First-principles data

AlSBr [C2/m]; r2SCAN+rVV10; m$_e$* (DOS) 2.0 mₑ; effective density of states in the conduction band at 300 K 7.3e+19 cm^-3; energy of the next conduction band above the lowest one 0.56 eV; m$_h$ 1.6 mₑ; DOS effective mass m*$_{DOS}$ (holes) 6.0 mₑ; valence band effective density of states N$_v$ at 300 K 3.7e+20 cm^-3
C$_6$H$_{26}$As$_2$Mn$_3$N$_8$S$_6$ [P$\bar{1}$]; r2SCAN+rVV10; m$_e$* (DOS) 2.1 mₑ; effective density of states in the conduction band at 300 K 7.5e+19 cm^-3; splitting between the lowest CB and the next like-spin CB 0.26 eV; energy distance to the bottom of the conduction band of opposite spin 0.02 eV; m$_h$ 3.3 mₑ; DOS effective mass m*$_{DOS}$ (holes) 2.1 mₑ
AmK$_2$Cl$_8$ [C2/m]; r2SCAN+rVV10; m$_e$* (DOS) 14 mₑ; effective density of states in the conduction band at 300 K 1.3e+21 cm^-3; splitting between the lowest CB and the next like-spin CB 0.00 eV; energy distance to the bottom of the conduction band of opposite spin 2.18 eV; m$_h$ 4.6 mₑ; DOS effective mass m*$_{DOS}$ (holes) 6.5 mₑ
calcium copper arsenate hydroxide (CaCu(AsO$_4$)(OH)) [P2$_1$2$_1$2$_1$]; r2SCAN; m$_e$* (DOS) 4.3 mₑ; effective density of states in the conduction band at 300 K 2.3e+20 cm^-3; splitting between the lowest CB and the next like-spin CB 0.02 eV; m$_h$ 5.1 mₑ; DOS effective mass m*$_{DOS}$ (holes) 5.0 mₑ; valence band effective density of states N$_v$ at 300 K 2.8e+20 cm^-3
AlPSe$_4$ [P$\bar{4}$2c]; r2SCAN+rVV10; m$_e$* (DOS) 0.86 mₑ; effective density of states in the conduction band at 300 K 2e+19 cm^-3; energy of the next conduction band above the lowest one 0.74 eV; m$_h$ 1.1 mₑ; DOS effective mass m*$_{DOS}$ (holes) 0.95 mₑ; valence band effective density of states N$_v$ at 300 K 2.3e+19 cm^-3
SnBaS$_2$ [Pmc2$_1$]; r2SCAN+rVV10; m$_e$* (DOS) 0.35 mₑ; effective density of states in the conduction band at 300 K 5.3e+18 cm^-3; energy of the next conduction band above the lowest one 0.34 eV; m$_h$ 0.44 mₑ; DOS effective mass m*$_{DOS}$ (holes) 0.44 mₑ; valence band effective density of states N$_v$ at 300 K 7.3e+18 cm^-3
PtAgLiCl$_6$ [P$\bar{3}$1c]; r2SCAN; m$_e$* (DOS) 6.6 mₑ; effective density of states in the conduction band at 300 K 4.3e+20 cm^-3; energy of the next conduction band above the lowest one 0.00 eV; m$_h$ 1.5 mₑ; DOS effective mass m*$_{DOS}$ (holes) 3.4 mₑ; valence band effective density of states N$_v$ at 300 K 1.6e+20 cm^-3
TlCuMn₂Cl₈ [P3̄, No. 147]; r2SCAN+U+rVV10; m$_e$* (DOS) 2.9 mₑ; effective density of states in the conduction band at 300 K 1.3e+20 cm^-3; splitting between the lowest CB and the next like-spin CB 0.05 eV; energy distance to the bottom of the conduction band of opposite spin 3.85 eV; m$_h$ 3.0 mₑ; DOS effective mass m*$_{DOS}$ (holes) 2.6 mₑ
MnNaP [P4/nmm]; r2SCAN; m$_e$* (DOS) 3.0 mₑ; effective density of states in the conduction band at 300 K 1.3e+20 cm^-3; splitting between the lowest CB and the next like-spin CB 0.00 eV; m$_h$ 0.82 mₑ; DOS effective mass m*$_{DOS}$ (holes) 2.9 mₑ; valence band effective density of states N$_v$ at 300 K 1.2e+20 cm^-3
MnZn$_3$Se$_4$ [I$\bar{4}$2m]; r2SCAN; m$_e$* (DOS) 0.19 mₑ; effective density of states in the conduction band at 300 K 2e+18 cm^-3; splitting between the lowest CB and the next like-spin CB 0.64 eV; m$_h$ 1.0 mₑ; DOS effective mass m*$_{DOS}$ (holes) 1.8 mₑ; valence band effective density of states N$_v$ at 300 K 6.1e+19 cm^-3
ordered ZnSe$_{0.2}$S$_{0.8}$ [P3m1]; r2SCAN; m$_e$* (DOS) 0.19 mₑ; effective density of states in the conduction band at 300 K 2.1e+18 cm^-3; energy of the next conduction band above the lowest one 0.24 eV; m$_h$ 0.97 mₑ; DOS effective mass m*$_{DOS}$ (holes) 1.5 mₑ; valence band effective density of states N$_v$ at 300 K 4.4e+19 cm^-3
Ni$_3$Se$_4$O$_{10}$Cl$_2$ [C2/m]; r2SCAN+U; m$_e$* (DOS) 8.1 mₑ; effective density of states in the conduction band at 300 K 5.8e+20 cm^-3; splitting between the lowest CB and the next like-spin CB 0.00 eV; energy distance to the bottom of the conduction band of opposite spin 0.09 eV; m$_h$ 1.8 mₑ; DOS effective mass m*$_{DOS}$ (holes) 1.6 mₑ
LaIn2GaBr6 [R3]; r2SCAN+rVV10; m$_e$* (DOS) 4.8 mₑ; effective density of states in the conduction band at 300 K 2.6e+20 cm^-3; energy of the next conduction band above the lowest one 0.06 eV; m$_h$ 1.0 mₑ; DOS effective mass m*$_{DOS}$ (holes) 1.0 mₑ; valence band effective density of states N$_v$ at 300 K 2.6e+19 cm^-3
InYTe$_2$ [C2/m]; r2SCAN+rVV10; m$_e$* (DOS) 1.1 mₑ; effective density of states in the conduction band at 300 K 2.7e+19 cm^-3; energy of the next conduction band above the lowest one 0.11 eV; m$_h$ 0.42 mₑ; DOS effective mass m*$_{DOS}$ (holes) 0.69 mₑ; valence band effective density of states N$_v$ at 300 K 1.4e+19 cm^-3
C24H34N4NiS4 [P-1]; r2SCAN+rVV10; m$_e$* (DOS) 14 mₑ; effective density of states in the conduction band at 300 K 1.3e+21 cm^-3; energy of the next conduction band above the lowest one 0.37 eV; m$_h$ 33 mₑ; DOS effective mass m*$_{DOS}$ (holes) 13 mₑ; valence band effective density of states N$_v$ at 300 K 1.2e+21 cm^-3
ordered Hf$_{0.75}$Zr$_{0.25}$S$_2$ [R$\bar{3}$m]; r2SCAN+rVV10; m$_e$* (DOS) 1.2 mₑ; effective density of states in the conduction band at 300 K 3.3e+19 cm^-3; energy of the next conduction band above the lowest one 0.00 eV; m$_h$ 0.87 mₑ; DOS effective mass m*$_{DOS}$ (holes) 3.0 mₑ; valence band effective density of states N$_v$ at 300 K 1.3e+20 cm^-3
MgSrAsF [P4/nmm]; r2SCAN; m$_e$* (DOS) 0.44 mₑ; effective density of states in the conduction band at 300 K 7.2e+18 cm^-3; energy of the next conduction band above the lowest one 0.78 eV; m$_h$ 0.70 mₑ; DOS effective mass m*$_{DOS}$ (holes) 6.8 mₑ; valence band effective density of states N$_v$ at 300 K 4.4e+20 cm^-3
Sn$_2$SCl$_2$ [P2$_1$/m]; r2SCAN+rVV10; m$_e$* (DOS) 1.4 mₑ; effective density of states in the conduction band at 300 K 4.4e+19 cm^-3; energy of the next conduction band above the lowest one 0.26 eV; m$_h$ 3.2 mₑ; DOS effective mass m*$_{DOS}$ (holes) 4.4 mₑ; valence band effective density of states N$_v$ at 300 K 2.3e+20 cm^-3
ZnSr$_2$As$_2$ [Cmc2$_1$]; r2SCAN+rVV10; m$_e$* (DOS) 0.16 mₑ; effective density of states in the conduction band at 300 K 1.5e+18 cm^-3; energy of the next conduction band above the lowest one 0.80 eV; m$_h$ 0.42 mₑ; DOS effective mass m*$_{DOS}$ (holes) 0.53 mₑ; valence band effective density of states N$_v$ at 300 K 9.8e+18 cm^-3
Nb$_2$BaNa$_2$O$_7$ [Imm2]; r2SCAN; m$_e$* (DOS) 2.6 mₑ; effective density of states in the conduction band at 300 K 1e+20 cm^-3; energy of the next conduction band above the lowest one 0.03 eV; m$_h$ 3.1 mₑ; DOS effective mass m*$_{DOS}$ (holes) 7.8 mₑ; valence band effective density of states N$_v$ at 300 K 5.5e+20 cm^-3
Cu$_2$PbCs$_2$Cl$_6$ [C2/m]; r2SCAN+rVV10; m$_e$* (DOS) 0.39 mₑ; effective density of states in the conduction band at 300 K 6.1e+18 cm^-3; energy of the next conduction band above the lowest one 1.19 eV; m$_h$ 5.0 mₑ; DOS effective mass m*$_{DOS}$ (holes) 7.3 mₑ; valence band effective density of states N$_v$ at 300 K 4.9e+20 cm^-3
NaRuH₂Cl₈ [C2/m, No. 12]; r2SCAN+rVV10; m$_e$* (DOS) 4.8 mₑ; effective density of states in the conduction band at 300 K 2.6e+20 cm^-3; splitting between the lowest CB and the next like-spin CB 0.09 eV; m$_h$ 2.1 mₑ; DOS effective mass m*$_{DOS}$ (holes) 3.6 mₑ; valence band effective density of states N$_v$ at 300 K 1.7e+20 cm^-3
Zn$_2$NI [Pnma]; r2SCAN; m$_e$* (DOS) 0.20 mₑ; effective density of states in the conduction band at 300 K 2.3e+18 cm^-3; energy of the next conduction band above the lowest one 1.06 eV; m$_h$ 1.3 mₑ; DOS effective mass m*$_{DOS}$ (holes) 2.4 mₑ; valence band effective density of states N$_v$ at 300 K 9.3e+19 cm^-3
Pu$_2$CdTl$_3$S$_6$ [C2/m]; r2SCAN+rVV10; m$_e$* (DOS) 8.8 mₑ; effective density of states in the conduction band at 300 K 6.5e+20 cm^-3; splitting between the lowest CB and the next like-spin CB 0.00 eV; m$_h$ 44 mₑ; DOS effective mass m*$_{DOS}$ (holes) 11 mₑ; valence band effective density of states N$_v$ at 300 K 8.9e+20 cm^-3